Simulation summary

Compound & Space group & Case & Method & Remark & Result \\
\hline
ordered ZnTe0.5S0.5 & P-4m2 & conduction-band electrons & r2SCAN + spin-orbit coupling & - & largest ratio of power factor to scattering time at 900 K with a thermopower of at least 100 μV/K in magnitude 8.4 ×10¹⁰ W/(m K² s) \\
Ca2MgWN4 & Pmn21 & conduction-band electrons & r2SCAN + spin-orbit coupling & - & (PF/τ)_max (300 K) 8.6 ×10¹⁰ W/(m K² s); (PF/τ)_max (600 K) 21 ×10¹⁰ W/(m K² s); (PF/τ)_max (900 K) 32 ×10¹⁰ W/(m K² s) \\
Ca2MgSb2 & Cmc21 & p-type carriers & r2SCAN + spin-orbit coupling & The undoped crystal's own electrons and holes change the coefficient by 10 μV/K or more up to 10¹⁸ per cm³ at 900 K, and the second set's often at heavier doping and lower temperature too. Those values hang on the gap, and on giving electrons and holes the same relaxation time. r2SCAN usually makes a gap too narrow. HSE06 gives these bands a gap of 0.85 eV & (PF/τ)_max (300 K) 2.8 ×10¹⁰ W/(m K² s); (PF/τ)_max (600 K) 9.3 ×10¹⁰ W/(m K² s); (PF/τ)_max (900 K) 17 ×10¹⁰ W/(m K² s) \\
Rb3CuO2 & P21/c & holes & r2SCAN + spin-orbit coupling & The undoped crystal's own electrons and holes change the coefficient by 10 μV/K or more up to 10¹⁸ per cm³ at 900 K, and the second set's often at heavier doping and lower temperature too. Those values hang on the gap, and on giving electrons and holes the same relaxation time. r2SCAN usually makes a gap too narrow. HSE06 gives these bands a gap of 3.05 eV; The holes are so heavy that they may hop rather than move in bands, which the calculation assumes & (PF/τ)_max (300 K) 1.2 ×10¹⁰ W/(m K² s); (PF/τ)_max (600 K) 1.2 ×10¹⁰ W/(m K² s); (PF/τ)_max (900 K) 1.0 ×10¹⁰ W/(m K² s) \\
ZrO2 & Pca21 & electrons & HSE06 + spin-orbit coupling & - & (PF/τ)_max (300 K) 29 ×10¹⁰ W/(m K² s); (PF/τ)_max (600 K) 53 ×10¹⁰ W/(m K² s); (PF/τ)_max (900 K) 65 ×10¹⁰ W/(m K² s) \\
BaLaAuTe3 & Cmcm & p-type carriers & HSE06 + spin-orbit coupling & - & (PF/τ)_max (300 K) 3.9 ×10¹⁰ W/(m K² s); (PF/τ)_max (600 K) 12 ×10¹⁰ W/(m K² s); (PF/τ)_max (900 K) 20 ×10¹⁰ W/(m K² s) \\
norsethite barium magnesium carbonate & R-3c & conduction-band electrons & r2SCAN + spin-orbit coupling & - & (PF/τ)_max (300 K) 6.9 ×10¹⁰ W/(m K² s); (PF/τ)_max (600 K) 20 ×10¹⁰ W/(m K² s); (PF/τ)_max (900 K) 33 ×10¹⁰ W/(m K² s) \\
CaAl2Si2 & P-3m1 & conduction-band electrons & HSE06 + spin-orbit coupling & - & largest ratio of power factor to scattering time at 900 K with a thermopower of at least 100 μV/K in magnitude 53 ×10¹⁰ W/(m K² s) \\